DFT results

CdZnO2 (#156), -2.4% equibiaxial strain in (0001); DFT (PBE); volume 14 Å³/atom
GaP; TASK; calculated smallest direct gap 2.953 eV [observed: smallest direct gap 2.78 eV (zincblende, 300 K, at zone centre)]
AgCoO2 (#123), at 8 GPa; SCAN (remark: not the ground state); density of states within about 0.2 eV of the Fermi level 0.361 states/eV per atom; mean Fermi velocity 5.609 10⁵ m/s; spin polarisation near the Fermi level -21.29 %; largest spin moment on one atom 2.661 μB
VMoSe3Te (#156); rev-vdW-DF2 (remark: doubtful); density of states within about 0.2 eV of the Fermi level 0.256 states/eV per atom; spin polarisation near the Fermi level -27.22 %
SnGe6Si (#160), +1% equibiaxial strain in (11-20); r2SCAN meta-GGA; density of states within about 0.2 eV of the Fermi level 0.013 states/eV per atom
Na2Mn3TaO8 (#166); RPBE+U (remark: not the ground state); density of states within about 0.4 eV of the Fermi level 0.239 states/eV per atom; spin polarisation near the Fermi level 100 %; largest spin moment on one atom 3.909 μB
HfPtS2Se2 (#10); PBE+D3(BJ); density 7.686 g/cm³; mean distance to the nearest neighbour 2.492 Å; lattice constant a 5.883 Å; lattice constant b 3.667 Å; lattice constant c 5.992 Å; β of the conventional cell 95.45 °
Nb2Zr2C3N (R-3m); DFT (PBEsol); density of states within about 0.2 eV of the Fermi level 0.352 states/eV per atom
WTaSe3Te (#156); rev-vdW-DF2; volume 23 Å³/atom
CuPt-ordered InGaAs2 (R3m); PET-MAD-S 1.6 (machine-learned potential) (remark: without LO-TO splitting); highest zone-center phonon 242 cm-1
MgAgAuSn (#216); DFT (PBEsol); formation energy -0.2 eV/atom
AlBNP (P-6m2), -3% uniaxial strain along [11-20]; PET-MAD-S 1.6+D3(BJ) (machine-learned potential); energy relative to the unstrained cell 16.86 meV/atom; uniaxial stress, positive in tension -12.66 GPa
Ta3CN2 (#38), -3.6% equibiaxial strain in (001); PET-OMat-S (machine-learned potential); volume 11 Å³/atom
pyrite-type MgTe2; DFT-LDA; electron effective mass 0.39 m_e
PbMnSe2 (#141); DFT (PBE) (remark: doubtful: the gap is so narrow that the bands may be inverted); electron effective mass 0.19 m_e
GaN, sheared by +1.5% between the [1-100] and [0001] axes; DFT (PBEsol); mean distance to the nearest neighbour 1.943 Å; shortest distance from Ga to its first shell of neighbours 1.942 Å; longest distance from Ga to its first shell of neighbours 1.952 Å